DFT results

bare Ru(0001), surface Ru atom (bonded to H and 9 Ru, and to Si of the adsorbate; 0.1 Å above the adsorbate-free surface's top heavy atom; one of 6 alike) beside reacted trisilylamine (split into H6NSi3 (on Ru) and 3 × H (on Ru)), coverage 0.99 per nm² by PBEsol ΔSCF on r2SCAN+rVV10 geometries (remark: its lab check passed, but had no case like this; other products may be lower) → binding energy of the Ru 3d5/2 photoemission line (zero at the Fermi level, calibrated using one measured line) 279.65 eV, ruthenium 3d5/2 core-electron binding energy shift (ΔCEBE) from the same level in the substrate -0.35 eV